Calculations on BaAl2Te2Se2 (space group Cccm) with r2SCAN + spin-orbit coupling yield a r2SCAN gap with SOC of 2.41 eV.
With r2SCAN + spin-orbit coupling, we obtain for Ag4Cl3F (space group Pmmn) a r2SCAN gap with SOC of 1.24 eV.
Calculations on Rb2NaScF6 (space group Fm-3m) with r2SCAN + spin-orbit coupling yield a r2SCAN gap with SOC of 7.80 eV.
With r2SCAN + spin-orbit coupling, we obtain for SrNiO3 (space group P63mc) a r2SCAN gap with SOC of 1.72 eV.
Calculations on CsMg2Zn2P3 (space group P-4m2) with r2SCAN + spin-orbit coupling yield a r2SCAN gap with SOC of 1.49 eV.
Calculations on SrCd2Sb2 (space group P-3m1) with r2SCAN + spin-orbit coupling yield a r2SCAN gap with SOC of 0.17 eV.
Calculations on CdThF6 (space group Fm-3m) with r2SCAN + spin-orbit coupling yield a r2SCAN gap with SOC of 6.02 eV.
Calculations on CaZnTi2O6 (space group C2/c) with r2SCAN + spin-orbit coupling yield a r2SCAN gap with SOC of 3.87 eV.